First-principles data

An ordered alloy with Se on 1 of 16 Cu sites in copper (space group No. 225) (neutral Cu15Se cell of symmetry Im-3m, in tension along [110], other stresses relaxed) was studied in PBEsol, where its true stress at 10% elongation equals 4.30 GPa.

Within transition-state theory on rev-vdW-DF2 with r2SCAN+rVV10's prefactor, a single Fe adatom on bare CoSi2(111), ending in a Si-Co-Si trilayer (remark: the same calculation in r2SCAN+rVV10 missed its lab check on barriers) is found to have a jump rate per path along the easiest diffusion direction at 25 °C of 5.5e-17 s⁻¹, a jump rate per path along the easiest diffusion direction at 100 °C of 4.1e-11 s⁻¹, a jump rate per path along the easiest diffusion direction at 250 °C of 0.00020 s⁻¹ and a jump rate per path along the easiest diffusion direction at 400 °C of 1.0 s⁻¹.

Within rev-vdW-DF2, the reaction SiH3CH3* → CH3* + SiH3* on Si-terminated Mo5Si3(110) (remark: it probably has a faster way to split) is found to have a carbon-silicon distance in the activated complex (bond being broken) of 2.32 Å, an imaginary frequency of the transition state (magnitude, rigid slab) of 255 1/cm, a Bader charge on the adsorbate in the transition state (net) of -0.64 e and a zero-point energy correction to the forward activation energy of -0.06 eV.

An O atom (bonded to 1 In and 2 Ga; 2.76 Å from the defect) at an O vacancy holding one H (charge +1; as H on metal; the missing O was bonded to 1 In, 1 Ga and 2 Zn; nearest metals Zn at 1.9 Å, Zn at 1.9 Å, In at 2.2 Å, Ga at 2.5 Å and Ga at 3.6 Å) in amorphous In-Ga-Zn oxide (In:Ga:Zn = 1:4:1) was studied in LAK on r2SCAN geometries (remark: such values missed their lab check; a learned potential made the glass), where its C_Q (e²qQ/h) of ¹⁷O equals 5.29 MHz.

HCHO* → HCO* + H* on ethylbenzene-precovered Ru(0001) (1.3 molecules/nm²) (1.59 nm² cell, PhEt: ethylbenzene) was studied in harmonic transition-state theory on RPBE//rev-vdW-DF2 (remark: an adsorbed state may be short-lived), where its log10 of the reverse rate constant in s⁻¹ at 300 °C, per site at unit coverages equals 7.6.

Within HSE06 on r2SCAN geometries, a Ga atom (bonded to 5 O at 1.87 to 1.98 Å) (the lower in coupling of 2 such) in Ga2O3 with an amorphous structure (defect-free, quenched sample 6) (remark: such values missed their lab check; a learned potential made the glass) is found to have a quadrupole interaction constant C_Q of the ⁷¹Ga nucleus of -15.5 MHz.

Within r2SCAN+rVV10//rev-vdW-DF2, NH3(ad) → NH2(ad) + H(ad) on EtCp/Ir(211) (EtCp precoverage 1.6 × 10¹⁴ cm⁻²) (1.82 nm² cell) (remark: the same calculation in rev-vdW-DF2 missed its lab check on clean surfaces' barriers) is found to have an E_TS − E_IS, with the adsorbed reactant as initial state of 0.95 eV and an E_a of the reverse step, with the products adsorbed apart as the reference of 1.81 eV.

An N atom (in C8H26HfN4; bonded to H, 2 C and Hf; donating an H bond to O; one of 2 alike) of reacted Hf(NMe2)4 (turned into C8H26HfN4 (with H2 from the slab, on O)) on a-Ta2O5 with OH coverage of 4.7 nm⁻² (coverage 0.79 per nm²) was studied in PBEsol ΔSCF on r2SCAN+rVV10 geometries (remark: not checked against measurements; one small patch, and a learned potential made the glass; the surface is metastable, as it has a lower form; other products may be lower), where its N 1s core-electron binding energy shift (ΔCEBE) relative to N coordinated by 2 C and one Hf in the free TDMAH molecule equals 1.71 eV.

Within DD-r2SCAN, a substitutional ruthenium impurity at the titanium site (Ru_Ti) in rutile (titania) (net spin 2 μB at charge +2 and 3 μB at charge +1) (remark: depends on the cell's size; such values missed their lab check) is found to have an effective harmonic phonon energy of the q = +2 potential energy curve in the +2/+1 configuration coordinate diagram of 27 meV, an energy released on relaxing charge state +1 from the equilibrium geometry of charge state +2 to its own of 0.89 eV, a Huang–Rhys factor in charge state +1, starting from the geometry of charge state +2 of 25, an effective harmonic phonon energy of the q = +1 potential energy curve in the +2/+1 configuration coordinate diagram of 28 meV and a spectral width of the emission at T = 0 K (e⁻ capture, initial q = +2) of 0.50 eV.

Within PBEsol on r2SCAN geometries, a substitutional cadmium impurity at the nitrogen site (Cd_N) in dititanium nitride (space group No. 136) (remark: not checked against measurements) is found to have a solution energy of Cd relative to bulk Cd and N2 of 9.73 eV.

Within r2SCAN+rVV10//rev-vdW-DF2, the reaction AlCpCl2* → AlCl2* + (Cp)* on Al-terminated Ni2Al3(10-11) (remark: this method puts whole depositions too far uphill) is found to have an energy change of the surface reaction, each species adsorbed on its own of -0.15 eV.

Within ωB97M-V/SMD//B3LYP-D4, the first intermediate in the aqueous cleavage of the In-As bond of In(OH)2(H2O)-AsH2 (a cluster model of InAs) by HF (2 further explicit waters, etchant at 1 mol/L, a path on which the metal first binds the new group; at this point: with the bond whole and a new group other than water on the metal) is found to have a Wiberg bond index (WBI) for the In-As bond to the departing group of 0.99, a q_IAO(central In) of 1.34 e, an IAO charge q(As) of the leaving atom of -0.11 e and a Wiberg bond index of the newly formed In–F bond of 0.39.

Within r2SCAN on HSE06 geometries, a nitrogen–hydrogen defect pair (N_O–H_i) in hexagonal germanium oxide (charge +1, spin 1/2, about C1 symmetry, nucleus: N with 1 H at 1.04 Å and 2 Ge at 1.91 to 1.92 Å, part of the defect and with the most spin) is found to have a ¹⁴N quadrupole coupling constant e²qQ/h of 3.27 MHz and a local spin population from Voronoi analysis of 0.838 electrons.

a short-circuited W(110)/Hf0.5Zr0.5O2(001)/W(110) capacitor with a polar Pca2_1 film (8 cation planes thick, ordered alloy, bcc W strained to fit the film, single domain, polarization counted from cubic fluorite, with Si in place of all the outermost cations at its top interface) was studied in r2SCAN+rVV10 (remark: not checked against measurements; an interface reacted; such voltages were far off in lab checks, mostly with the wrong sign), where its V_bi at D = 0 (top electron barrier minus bottom) equals -0.15 V.

Within HSE06, the nitrogen interstitial (N_i) in monoclinic zirconium oxide (space group No. 14) (net spin 1 μB at charge +4 and 0 μB at charge +3, in a metastable form at charge +3) (remark: one charge is never the lowest (negative U)) is found to have a (+3/+4) transition level above the valence band of 0.85 eV and a (+3/+4) transition level below the conduction band of 4.44 eV.

An added F atom (bonded to 1 Si at 1.67 Å; 1.5 Å into the amorphous SiO2 from the interface) at an O vacancy with added 2 F (charge -2; 0.2 Å into the amorphous SiO2 from the interface) in a stack of interface model of monoclinic HfO2(001) on a-SiO2 was studied in HSE06 ΔSCF (remark: atoms' shifts narrowly missed their lab check; one small model of the interface; atoms move off their sites), where its core-level F 1s binding energy (from the valence band maximum of monoclinic HfO2, calibrated to one measured line) equals 680.11 eV.

the aqueous cleavage of the Si-C bond of Si(OH)2F-CH2SiH3 (a cluster model of SiC or SiCO) by water (helped by ethylenediamine) (3 further explicit waters, etchant at 1 mol/L, associative path) was studied in PBE0-D3(BJ)/SMD//B3LYP-D4 (remark: this method missed its lab check; the change with temperature is unreliable), where its log₁₀(k_TST/s⁻¹) per bond (80 °C, [etchant] = 1 M) equals -5.4.

the reactant complex of the gas-phase ligand exchange ScBr3 + SiH(CH3)3 → ScHBr2 + SiBr(CH3)3 (singlet) was studied in ωB97X-D3(BJ), where its d(Si–Br) for the bond formed by the reaction equals 3.94 Å and its Mayer bond index of the Si-Br bond that the reaction creates equals 0.00.

Within RPBE//r2SCAN+rVV10, the reaction O-H* + O-SiH(NMe2)2* → (O)2SiH(NMe2)* + HNMe2 (later ligand exchange; following O-H* + SiH(NMe2)3 → O-SiH(NMe2)2* + HNMe2; the grafted Si is bonded to one O of the surface) on hydroxylated monoclinic HfO2(-111) surface bearing 2.3 terminal OH and 2.3 bridging OH per nm² (1.31 nm² cell) (remark: r2SCAN+rVV10 missed its lab check on barriers; a higher saddle may lie on the way; other bonds change too) is found to have an activation energy of 1.14 eV.

Within transition-state theory on r2SCAN+rVV10, a single Hf adatom at a type-A step edge (square microfacet) of Ag(111) (remark: this method missed its lab check on barriers; the adatom is metastable, as it's lower once it enters or rearranges the surface; only a scale, as the barrier is under 3 kT) is found to have a terrace diffusion hop rate per path at 100 °C of 1.1e+11 s⁻¹, a terrace diffusion hop rate per path at 250 °C of 2.2e+11 s⁻¹ and a terrace diffusion hop rate per path at 400 °C of 3.3e+11 s⁻¹.

Within PBE0-D3(BJ)/SMD//B3LYP-D4, F⁻-mediated splitting of WO2(OH)-OWO2OH (WO3 model cluster) at its W–O bond under aqueous conditions (1 further explicit water, etchant at 1 mol/L, a path on which the metal first binds the new group) (remark: this method missed its lab check; includes the metal's uptake of water; the metal may hold too few waters; with so few waters the separated reactants lie too high, so the etchant seems too reactive; forms with a further bridge, which can be much lower, were left out) is found to have a free energy of the pre-reaction complex with respect to the isolated reactants at 25 °C of -64.1 kJ/mol, a relative Gibbs energy of TS1 (W-F bond forming and H transfer, 25 °C, separated reactants taken as zero) of -52.1 kJ/mol, a ΔG(INT) relative to isolated reactants (bond unbroken, new metal-bound group other than H₂O, T = 25 °C) of -91.8 kJ/mol and a Gibbs free energy of the product complex relative to the separated reactants at 25 °C of -62.9 kJ/mol.

An H atom (neighbours Ga at 1.61 Å (which has 3 O); nearest O at 2.68 and 2.79 Å) at an O vacancy holding one H (charge 0; as H on metal; the missing O was bonded to 2 In and 1 Ga; nearest metals Ga at 2.1 Å, In at 2.4 Å, In at 2.8 Å, In at 3.2 Å and In at 3.5 Å) in amorphous InGaZnO_x (In/Ga/Zn molar ratio 10/1/1) was studied in HSE06 on r2SCAN geometries (remark: a learned potential made the glass; it may ionize in a larger cell; this form is never the stable one in HSE06), where its N_s↑ − N_s↓ in the atom's PAW sphere equals 0.007 electrons.

Within PBEsol ΔSCF on r2SCAN+rVV10 geometries, a C atom (bonded to 3 H and N; one of 8 alike) of intact adsorbed Zr(NMe2)4 on dehydrated amorphous SiO2 with strained, exposed Si sites and 1.4 free OH/nm² (coverage 0.69 per nm²) (remark: not checked against measurements; one small patch, and a learned potential made the glass; the surface is metastable, as it has a lower form) is found to have a C 1s core-level binding-energy shift relative to C bonded to 3 H and N in gaseous Zr(NMe2)4, averaged over 8 such atoms of 0.78 eV.

The removal of one surface atom as GeI(g) on I-covered Ge(100) at 3.1 I atoms/nm², starting from the clean p(2×2) buckled-dimer surface (1.28 nm² cell) was studied in HSE06//r2SCAN+rVV10 (remark: not checked against measurements; an upper bound), where its ΔE_removal at the most favorable site found, with any ligands drawn from the surface equals 4.13 eV.

An ordered alloy with Ca on 1 of 16 W sites in wolfram (space group No. 229) (neutral W15Ca cell of symmetry Pm-3m, in tension along [100], other stresses relaxed) was studied in r2SCAN, where its true stress at 1% elongation equals 3.62 GPa, its true stress at 2.5% elongation equals 8.59 GPa, its true stress at 5% elongation equals 15.8 GPa, its true stress at 7.5% elongation equals 21.4 GPa, its true stress at 10% elongation equals 24.9 GPa and its true stress at 12.5% elongation equals 27.0 GPa.

A nitrogen–oxygen defect pair (N_O–O_N) in sinoite (disilicon dinitride oxide) (charge -1, spin 1/2, about C1 symmetry, nucleus: O with 2 Si at 1.61 to 1.63 Å, 1.61 Å from the atom with the most spin) was studied in HSE06 (remark: this charge is never the stable one), where its isotropic hyperfine parameter a for ¹⁷O equals -36.1 MHz, its anisotropic ¹⁷O hyperfine coupling constant b (A∥ = a + 2b) equals -14.6 MHz, its nuclear quadrupole coupling constant of ¹⁷O equals -4.55 MHz, its η_Q equals 0.46, its local spin population from Voronoi analysis equals 0.087 electrons and its N_s↑ − N_s↓ in the atom's PAW sphere equals 0.004 electrons.

The ligand transfer F* + BCl3 → Cl* + BFCl2, which hands Cl to a top La atom (originally bonded to 9 F; already with 2 Cl in place of as many F) on LaF3(0001) (1.33 nm² cell) was studied in HSE06-D3(BJ)//r2SCAN+rVV10 (remark: not checked against measurements; other bonds change too), where its adsorption energy before reaction (negative if bound) equals -1.35 eV, its net reaction energy including product desorption, relative to the separated reactants equals -0.81 eV, its reaction energy from the separated reactants to the adsorbed products, before desorption equals -1.28 eV and its reaction energy of the product desorption step equals 0.48 eV.

A magnesium–manganese defect pair (Mg_Ga–Mn_Ga) in alpha-gallium(III) nitride (charge 0, spin 3/2, about Cs symmetry, nucleus: Ga with 4 N at 1.94 to 1.95 Å, 3.22 Å from the atom with the most spin, mean of 2 alike) was studied in HSE06 (remark: the isotropic part lacks core polarization), where its gallium-69 contact hyperfine constant equals 18.9 MHz and its ⁶⁹Ga anisotropic hyperfine parameter b (A∥ = a + 2b) equals 1.61 MHz.

Within HSE06 ΔSCF on r2SCAN geometries, Sc on Si's site next to interstitial C in 4H-SiC (space group P63mc) (4H polytype, charge -1, on the Si site with 4 C at 1.88 to 1.89 Å and the C site with 4 Si at 1.89 Å, atom: C with 3 Si at 1.80 to 1.81 Å and 1 Sc at 2.14 Å, 2.1 Å from the defect) (remark: such values missed their lab check) is found to have a carbon 1s core-electron binding energy minus its value at the same site in the defect-free lattice of -1.80 eV and a C 1s XPS chemical shift vs. the mean of all carbon sites in the defect-free crystal of -1.82 eV.

A Ga atom (bonded to 4 O; 3.76 Å from the defect) at interstitial H (charge +1; as a hydroxyl; nearest metals Ga at 2.4 Å, In at 2.8 Å, Ga at 2.8 Å, In at 3.0 Å and Ga at 3.1 Å) in a-In-Ga-O (cation ratio In:Ga = 1:2) was studied in HSE06 on r2SCAN geometries (remark: such values missed their lab check; a learned potential made the glass), where its quadrupole interaction constant C_Q of the ⁷¹Ga nucleus equals 13.3 MHz.

An ordered monolayer of the phosphonic acid C6H7O3P (R-PO(OH)2 → RPO3H* + H*, R = phenyl, H* on a surface anion) on bare MgO(100) (4.55 molecules per nm², 2 per cell) was studied in rev-vdW-DF2 (remark: protons moved, so the layer isn't quite the equation's product; the molecules pull a cation off the surface, and may etch it), where its average number of bonds between adsorbate and surface, N_b equals 4 per molecule and its average O(molecule)–Mg(surface) bond distance equals 2.14 Å.

Te on C's site at the intrinsic stacking fault on (111) in C (space group Fd-3m) (charge 0, relative to its site in the bulk) was studied in PBEsol on rescaled r2SCAN geometries (VASP) (remark: not checked against measurements; a lower structure may be missing), where its relative energy of the site with local hexagonal stacking at a distance of 0.3 Å from the middle of the fault equals -1.001 eV and its relative energy of the site with local hexagonal stacking at a distance of 1.8 Å from the middle of the fault equals -0.287 eV.